Compound  Case  Theory  Remark  Mo 3d5/2 core-level binding energy (CLBE, Fermi-level reference, aligned to one measured peak) [eV]  ΔE_B(Mo 3d5/2) relative to the substrate line [eV]  Initial-state component of the Mo 3d5/2 binding energy shift with respect to the substrate line [eV]  Relaxation contribution to the Mo 3d5/2 chemical shift with respect to the substrate peak [eV]
p(2×1)-O/Mo(110) (0.5 ML, threefold hollow)  surface Mo atom (bonded to 2 O and 10 Mo, and to Br of the adsorbate; 1.2 Å below the adsorbate-free surface's top heavy atom; one of 2 alike) beside intact adsorbed HfBr4, coverage = 0.89/nm2  r2SCAN ΔSCF on r2SCAN+rVV10 geometries  its lab check passed, but had no case like this; partly dissociated, with a bond stretched by over 18%  228.27  0.38  0.44  -0.06